Simulation summary

At the r2SCAN level, a substitutional Ge impurity at the Ga site (Ge_Ga) (site 4 of 6) in ordered GaP0.5As0.5 [P3m1, no. 156] (on 1 of 18 sublattice sites) (remark: doubtful) shows a net spin magnetic moment per cell of 0.375 μ_B and a largest on-site spin moment of 0.060 μ_B. According to HSE06, the (110) chalcopyrite CdGeAs2 surface (4.3 Å thick layer) has an ionization potential of 5.72 eV. According to LDA, ZrHfBr5Cl [Cm] has a near-Fermi-level density of states (DOS, window half-width ≈ 0.4 eV) of 0.325 states/eV per atom. At the r²SCAN+SOC level, a substitutional Ca impurity at the Sc site (Ca_Sc) (next to 1 Cu, 3 Ir and 4 Zn) in Sc-Ir-Cu-Zn compound Sc4IrCuZn2 [R-3m, no. 166] (on 1 of 16 sublattice sites) (remark: doubtful: the average over energy may be far from the value at the Fermi level itself, and can even change the other way) shows a near-Fermi-level density of states (DOS, window half-width ≈ 0.4 eV) of 0.574 states/eV per atom. At the PET-OMAD-S (machine-learned potential) level, ordered Sn0.25Si0.25Ge0.5 [Cm, no. 8] shows a bulk modulus K of 61 GPa. At the HSE06@PBE level, a sheet of BN [Fmm2] (3 layers) shows an ionization potential of 6.51 eV. At the LDA+U level, Na2SO4-III shows an orientationally averaged effective hole mass (harmonic average) of 2.857 m_0. At the LDA level, a substitutional Se impurity at the S site (Se_S) (next to 1 Nb and 2 W) in ordered NbW0.5Mo0.5S4 [Pmm2, no. 25] (on 1 of 16 sublattice sites) shows a near-Fermi-level density of states (DOS, window half-width ≈ 0.4 eV) of 0.432 states/eV per atom. At the GFN1-xTB (tight binding) level, ordered Si0.5Ge0.2Sn0.3 [R3m, no. 160] shows a shear modulus (VRH average) of 26.56 GPa, an E_Hill of 70.45 GPa, a second-order elastic constant C11 of 102.5 GPa, a second-order elastic constant C12 of 47.98 GPa, a second-order elastic constant C13 of 45.95 GPa and a second-order elastic constant C33 of 126.0 GPa. At the r²SCAN+SOC level, a neutral W interstitial in NbW2MoS8 [P-6m2] (36-atom cell) (remark: doubtful: the cells may differ in a second way, such as a distortion that only some of them made, so their differences needn't come from the stated change) shows a near-Fermi-level density of states (DOS, window half-width ≈ 0.4 eV) of 0.353 states/eV per atom. At the SevenNet-l3i5 (machine-learned potential) level, Ca substituting for Sr in SrGa2 [P6/mmm] (1 in 8) shows a ΔE_sub of 0.11 eV. According to LDA, a 2D sheet of CaAsTe3 [R-3, no. 148] (layer count 2) has an ionization potential of 5.79 eV. At the HSEsol level, a neutral Sn antisite on the S site (Sn_S) (next to 3 Sn) in HfSnS2Se2 [P3m1, no. 156] (24-atom host supercell) shows a computed E_gap (HOMO-LUMO) of 0.000 eV. At the SCAN level, Al2O3 [R3m] shows a computed direct band gap of 5.023 eV. When Al2O3 (sapphire, R-3c) is measured, the band gap is 9.0 eV. At the PBEsol level, Pb6SeS2Te3 [Cm, no. 8] shows an alloy formation enthalpy from the Cm parent compounds Pb2SeTe and Pb2STe of 4.535 meV atom⁻¹. At the PBE level, a (010) slab of magnesium tin sulfide Mg2SnS3 [Immm, no. 71] (13.7 Å thick layer) shows a computed direct band gap of 1.153 eV. According to r2SCAN, Sn substituting for As (next to 1 Al and 3 Ga) in Ga2AlAs3 [Imm2] (under +0.75% of biaxial strain in the (001) plane, 1 in 15) (remark: doubtful: it includes the strain energy of another functional's geometry) has a ΔE_sub of 2.11 eV. At the PBE0@PBE level, a sheet of Sn2SeS3 shows an electron affinity (EA) of 4.75 eV. At the HSE06 level, the (11-20) surface of In2S3 [R-3] (9.7 Å film) shows an electron affinity (EA) of 5.03 eV. At the PBEsol level, a substitutional Te impurity at the Br site (Te_Br) in ordered CsCl0.5Br0.5 [P4/mmm, no. 123] (doped at 1 in 8, biaxially strained by +1.2% in the (001) plane) shows a net spin magnetic moment per cell of 1 μ_B and a largest on-site spin moment of 0.331 μ_B. At the PBEsol level, the lithium bismuth oxide LiBiO3 [R-3c, no. 167] shows a formation energy per atom of -1.28 eV per atom. At the PBEsol level, the magnesium tantalum oxide MgTa2O6 [Pmn21, no. 31] shows a cell length a of 7.497 angstrom, a lattice parameter b of 5.491 angstrom, a c-axis lattice parameter of 5.151 angstrom, a density of 7.552 g/cm3, a mean NN distance of 1.961 angstrom and a minimum interatomic distance of 1.933 angstrom. At the PBE level, the hafnium rhodium germanide HfRhGe [P-62m, no. 189] shows a formation energy per atom of -0.86 eV per atom. According to PBE, a (110) slab of Pt-Cu compound PtCu [P4mm, no. 99] (3.9 Å thick layer) (remark: doubtful: it includes the strain energy of another functional's geometry) has a surface energy σ of 1.77 J/m².